compound	space group	system	theory	surface energy [J/m2]
ordered Mg0.5Hg0.25Zn0.25S	I-42m	(100) face, 8.5 Å film	PET-OMat-S+D3(BJ) (machine-learned potential)	1.07
In3Se2S2	C2/m	(010) face, 5.8 Å film	PET-OMat-S (machine-learned potential)	0.35